crystal & symmetry & system & functional & remark & result \\
\hline
ZB gallium(III) arsenide & - & Mo$_{Ga}$ defect, most stable configuration of each charge state & DD-r²SCAN & - & one third of the trace of the isotropic elastic dipole tensor, Tr(P)/3, in the -1 charge state with the Fermi energy at the valence-band edge (positive if the defect expands the lattice) 1.2 eV \\
B3 aluminium arsenide & - & Ge$_{i}$ defect, in the lowest-energy configuration along its migration path & r²SCAN & not checked against measurements & one third of the trace of the isotropic elastic dipole tensor, Tr(P)/3, in the +2 charge state with the Fermi energy at the valence-band edge (positive if the defect expands the lattice) 7.5 eV \\
boron nitride & F$\bar{4}$3m & Ni$_{i}$ defect, in the lowest-energy configuration along its migration path & GGA-PBEsol & a rival form or path lies close; not checked against measurements & one third of the trace of the isotropic elastic dipole tensor, Tr(P)/3, in the +2 charge state with the Fermi energy at the valence-band edge (positive if the defect expands the lattice) 34.2 eV \\
zinc-blende Si$_{0.5}$Ge$_{0.5}$ & F$\bar{4}$3m & Fe$_{Si}$ defect, chemically ordered alloy, most stable configuration at every charge state & r²SCAN & not checked against measurements & one third of the trace of the isotropic elastic dipole tensor, Tr(P)/3, in the -1 charge state with the Fermi energy at the valence-band edge (positive if the defect expands the lattice) 1.5 eV \\
zinc-blende indium(III) phosphide & - & Pt$_{In}$ defect, most stable configuration of each charge state & DD-r²SCAN & the spin is unsure & triply degenerate eigenvalue of the elastic dipole tensor (q = 0, > 0 for dilatation of the crystal) -5.9 eV \\
fluorite calcium difluoride & - & Ag$_{i}$ defect, in the lowest-energy configuration along its migration path & GGA-PBEsol & the supercell may bias an open shell's anisotropy; not checked against measurements & triply degenerate eigenvalue of the elastic dipole tensor (q = 0, > 0 for dilatation of the crystal) 13.2 eV \\
zinc-blende gallium(III) phosphide & F$\bar{4}$3m & Re$_{Ga}$ defect, most stable configuration of each charge state & DD-r²SCAN & not checked against measurements & triply degenerate eigenvalue of the elastic dipole tensor (q = 0, > 0 for dilatation of the crystal) -0.8 eV \\
zinc-blende ZnS & F-43m & interstitial Na, in the lowest form on its migration path & GGA-PBEsol & not checked against measurements & one third of the trace of the isotropic elastic dipole tensor, Tr(P)/3, in the +1 charge state with the Fermi energy at the valence-band edge (positive if the defect expands the lattice) 8.2 eV \\
rock-salt tantalum monocarbide & Fm$\bar{3}$m & Ru$_{Ta}$ defect & RPBE & not checked against measurements & diagonal component of the isotropic elastic dipole tensor, P$_{11}$ = P$_{22}$ = P$_{33}$ (positive for lattice expansion) -3.0 eV \\
3C-carborundum & - & Pt$_{Si}$ defect, most stable configuration of each charge state & HSE06 & the spin is unsure; not checked against measurements & one third of the trace of the isotropic elastic dipole tensor, Tr(P)/3, in the -1 charge state with the Fermi energy at the valence-band edge (positive if the defect expands the lattice) 10.7 eV \\
rock-salt ZrN & Fm-3m & Zn on Zr's site & GGA-PBEsol & not checked against measurements & diagonal component of the isotropic elastic dipole tensor, P$_{11}$ = P$_{22}$ = P$_{33}$ (positive for lattice expansion) -3.9 eV \\
magnesia & Fm$\bar{3}$m & (Sc$_{Mg}$ + H$_{i}$) complex, most stable configuration of each charge state & r²SCAN & not checked against measurements & triply degenerate eigenvalue of the elastic dipole tensor (q = 0, > 0 for dilatation of the crystal) 11.7 eV \\